α-cristobalite SiO₂(101) surface with 4.9 single silanol groups per nm², band of the Zn-O stretch of OH bonded to Zn (mixed with the Zn-O stretch of O bonded to Si and Zn; motion of the slab's own bonds; one mode per cell) at the reacting site before the step Zn-O-H* + Hf(NMe2)4 → Zn-O-Hf(NMe2)3* + HNMe2 (earlier: ZnMe2 binds at O-H and loses Me as CH4, then H2O replaces the grafted group's Me with OH, releasing CH4), 1.6 nm² per periodic cell / rev-vdW-DF2 / average bond length for the stretching mode 1.813 Å